Calculated properties

- PdNi$_{5}$ (P$\bar{6}$m2, hexagonal): vdW-DF-C09 (remark: doubtful: it includes the strain energy of another functional's geometry) heat of formation 0.10 eV/atom
- CaMgNbN3 (C2): TPSS heat of formation -1.08 eV/atom